| crystal | case | theory | remark | result |
|---|---|---|---|---|
| SiH$_{3}$CH$_{3}$* → SiH$_{2}$CH$_{3}$* + H* on Si-terminated PtSi(011) (b < a < c) with 15.8 Si nm⁻² preadsorbed | simulation cell of 1.58 nm² in the surface plane | rev-vdW-DF2 | this method missed its lab check on clean surfaces' barriers; the surface itself rearranges; the layer rearranges into a lower form than its reference; an adsorbed state may be short-lived; the search may have missed a lower arrangement of the layer | transition-state energy relative to the separately adsorbed products 1.99 eV |
| CH$_{4}$(ad) → CH$_{3}$(ad) + H(ad) on Al/Co-terminated CoAl(110) precovered with AlCl at 4.4 × 10¹⁴ cm⁻² | simulation cell of 0.91 nm² in the surface plane | rev-vdW-DF2 | this method missed its lab check on clean surfaces' barriers | transition-state energy relative to the separately adsorbed products 0.90 eV; transition-state energy referenced to the vapor-phase reactant 0.39 eV; E$_{TS}$(covered) − E$_{TS}$(clean), both relative to the gas phase -0.09 eV |
| N$_{2}$O(ads) → N$_{2}$(ads) + O(ads) on Me-amd-precovered (3.1 nm⁻²) Ru(0001) | 1.59 nm² cell, Me-amd: N,N'-dimethylacetamidinate | RPBE//rev-vdW-DF2 | the saddle has no imaginary mode on a rigid slab; the saddle is mainly another motion than the bond's breaking | transition-state energy relative to the separately adsorbed products 3.07 eV; transition-state energy referenced to the vapor-phase reactant 0.44 eV |
| surface step N$_{2}$H$_{4}$* + F* → NH$_{2}$NH* + HF* on an Mo(321) slab carrying 10.8 preadsorbed F atoms per nm² | simulation cell of 1.11 nm² in the surface plane | r2SCAN+rVV10//rev-vdW-DF2 | the same calculation in rev-vdW-DF2 missed its lab check on clean surfaces' barriers | transition-state energy relative to the separately adsorbed products 0.48 eV |
| adsorbed SiH$_{2}$I$_{2}$ → adsorbed SiHI$_{2}$ + adsorbed H on Co/Si-terminated CoSi(100) bearing 1.3 iPr-amd ligands per nm² | 1.56 nm² cell, iPr-amd: N,N'-diisopropylacetamidinate | r2SCAN+rVV10//rev-vdW-DF2 | the same calculation in rev-vdW-DF2 missed its lab check on clean surfaces' barriers; a bond is so stretched that an adsorbate may be little more than its pieces; the slab's lower magnetic state isn't used | transition-state energy relative to the separately adsorbed products 0.76 eV |
| Cl loss from SiCl$_{4}$* to give SiCl$_{3}$* and Cl* on the Si-terminated (110) facet of Mo$_{3}$Si already carrying 8.9 C adatoms per nm² | simulation cell of 1.35 nm² in the surface plane | rev-vdW-DF2 | this method missed its lab check on clean surfaces' barriers; the surface itself rearranges; an adsorbed state may be short-lived; may include a further rebuilding of the surface; a lower path may have been missed | transition-state energy relative to the separately adsorbed products 1.72 eV |
| reaction H$_{2}$* → 2 H* on Cl-precovered (6.9 nm⁻²), Ni/Si-terminated NiSi(111) | simulation cell of 1.16 nm² in the surface plane | r2SCAN+rVV10//rev-vdW-DF2 | the same calculation in rev-vdW-DF2 missed its lab check on clean surfaces' barriers; the layer rearranges into a higher form than its reference, and a lower one may exist; DFT didn't follow the whole path | transition-state energy relative to the separately adsorbed products 0.56 eV |
| SiH$_{2}$Cl$_{2}$* → SiH$_{2}$Cl* + Cl* over Si-terminated tetragonal WSi$_{2}$(112) in the presence of 4.8 CH$_{3}$ per nm² | simulation cell of 1.24 nm² in the surface plane | optB88-vdW//rev-vdW-DF2 | the same calculation in rev-vdW-DF2 missed its lab check on clean surfaces' barriers; the surface itself rearranges; the layer rearranges into a higher form than its reference, and a lower one may exist; the barrier may be too high, as the path starts above the reactants' lowest state | transition-state energy relative to the separately adsorbed products 1.14 eV |
| dissociation of Si$_{3}$H$_{8}$* into SiH$_{3}$SiH$_{2}$* and SiH$_{3}$* on the Si-terminated CoSi$_{2}$(111) slab precovered by CO at 3.6 per nm² | simulation cell of 1.12 nm² in the surface plane | optB88-vdW//rev-vdW-DF2 | the same calculation in rev-vdW-DF2 missed its lab check on clean surfaces' barriers; an adsorbed state may be short-lived | transition-state energy relative to the separately adsorbed products 1.66 eV |